Calculated properties

crystal  space group  system  theory  remark  result
ZrTiSi2Se2  P4mm, #99  -  DFT-PBEsol  -  lowest zone-centre optic mode frequency (negative when imaginary) 126.5 1/cm
CdRuGa  Cmcm, #63  -  DFT-PBEsol  -  formation energy from the elements -0.02 eV per atom
CSe2  Pbcn  -  SCAN+rVV10  -  hole effective mass (harmonic mean over directions) 0.953 mₑ
Hf3Mo4  I4/mmm, #139  -  PET-MAD-S 1.6 (machine-learned potential)  -  bulk modulus 148 GPa
YHf2NbO8  I-4m2, #119  -  mBJ  -  electron effective mass 1.41 mₑ
Li2MoF6  P312  -1% biaxial strain in the (0001) plane  DFT (LDA)  -  net magnetization 0.22 μB per atom
MgZn5SiO8  Immm  -  r2SCAN+D3(BJ)  -  calculated minimum direct energy gap 2.345 eV
TiTe3Se  Ama2, #40  -  SevenNet-l3i5 (machine-learned potential)  -  formation energy from the elements -0.54 eV per atom
Sr2Mg2ZnAu3Al4  Cm, #8  keeping the Sr2Mg2ZnAu3Ga4 lattice  DFT-r2SCAN  -  average nearest-neighbour interatomic distance 2.759 Å; avg. 1NN shell distance (Al site) 2.692 Å
FeCu12In3  P4/mmm  +3% uniaxial strain along [100]  DFT-PBEsol  doubtful  energy difference ΔE with respect to the unstrained lattice 1.136 meV atom⁻¹
HfZr3O8  I-42m, #121  (100) in-plane biaxial strain of -0.75%  HSE06+BSE  -  power reflection coefficient at 589 nm 15.64 %; refractive index at a wavelength of 589 nm 2.308
InSiO3  P-31m, #162  -  DFT-PBEsol  -  lowest zone-centre optic mode frequency (negative when imaginary) 67.44 1/cm; mean electronic dielectric constant ε_∞ 3.840; orientationally averaged refractive index in the long-wavelength limit 1.960
In2B2As3Sb  Fmm2, #42  -  DFT-HSE06  doubtful: it includes the strain energy of another functional's geometry  formation energy from the elements 0.18 eV per atom
Mg4HgSe5  R-3m, #166  keeping the Mg4HgS5 lattice  DFT-PBEsol  -  median ħω of optical transitions 5.212 eV
Ti3SeTe5  P3m1, #156  shear strain of +1.5% between the [1-100] and [11-20] directions  DFT (LDA)  -  average DOS within approximately ±0.2 eV of the Fermi level 0.483 states/eV per atom
Ba2MgUO6  Fm-3m  +1% biaxial strain in the (111) plane  DFT-PBEsol  -  energy difference ΔE with respect to the unstrained lattice 2.078 meV atom⁻¹; avg. in-plane stress (+ = tension) 2.151 GPa
Yb2O2Te  P-3m1  at 3 GPa  DFT-r2SCAN  -  elastic stiffness coefficient c13 80.18 GPa; elastic stiffness coefficient c33 240.1 GPa; elastic stiffness coefficient c44 85.19 GPa; VRH Poisson's ratio 0.260; longitudinal wave velocity of the polycrystalline aggregate 4.835 km/s; transverse sound velocity v_t of the polycrystalline aggregate 2.755 km/s
RuNi5  Amm2  +1.2% biaxial strain in the (010) plane  DFT-PBEsol  -  a 4.108 Å; lattice parameter b 2.476 Å; unit-cell edge length c 13.14 Å; D_calc 9.805 g/cc; average nearest-neighbour interatomic distance 2.473 Å; d_min(Ni–first shell) 2.466 Å
NbNi2Si  Fm-3m, #225  -  DFT-r2SCAN  -  D_calc 7.868 g/cc; average nearest-neighbour interatomic distance 2.537 Å; a 5.860 Å; mean Ni-site bond distance (CN = 8) 2.537 Å
MoIr3Pt2  C2/m, #12  -  DFT (LDA)  -  average DOS within approximately ±0.2 eV of the Fermi level 0.877 states/eV per atom
Mg3Be4STe6  R3m, #160  -  MACE-MPA-0 (machine-learned potential)  -  elastic stiffness coefficient c44 17.29 GPa; VRH Poisson's ratio 0.312; longitudinal wave velocity of the polycrystalline aggregate 4.534 km/s; transverse sound velocity v_t of the polycrystalline aggregate 2.368 km/s; elastic-constant Debye temperature T_D 265.9 K
Ba2Ag3Se2Te2  I4/mmm, #139  -  DFT (LDA)  doubtful: it includes the strain energy of another functional's geometry  formation energy from the elements -0.67 eV per atom
LaGd5IrSe2  Amm2, #38  -  DFT-r2SCAN  -  net magnetization 4.48 μB per atom
PdIn2  I4/mcm, #140  -  DFT-HSE06  -  volume per atom 20.7 A^3/atom